| crystal | symmetry | case | functional | remark | γ_surf [J/m²] |
|---|---|---|---|---|---|
| BiSc2Te | P-6m2 | (10-10) facet | r2SCAN+rVV10 | - | 0.93 |
| Hf3AlO | Cmcm | (131) surface | r2SCAN+rVV10 | - | 2.19 |
| AlCdAgTe3 | Cm | (100) facet | DFT (r2SCAN) | may be polar | 0.33 |
| Mg4Se3S | R3m | (11-20) facet | DFT (r2SCAN) | - | 0.56 |
| Th3P4-type La3Te4 | - | (211) facet | r2SCAN+rVV10 | - | 0.66 |
| SnCdCu2Te3Se | Cm | (001) facet | DFT (r2SCAN) | - | 0.27 |
| CdHgMg2Se4 | I-42m | (110) facet | r2SCAN+rVV10 | - | 0.51 |
| Be15CuO16 | Cm | (010) facet | DFT (r2SCAN) | - | 1.40 |
| TaHf7O16 | P1 | (001) facet | DFT (r2SCAN) | - | 1.30 |
| Nb5TaC4 | C2/m | (001) facet | DFT (r2SCAN) | - | 2.79 |
| CaYAlO4 | R3m | (10-11) surface | DFT (r2SCAN) | - | 0.80 |
| MgBF5 | C2/c | (130) facet | DFT (r2SCAN) | - | 0.40 |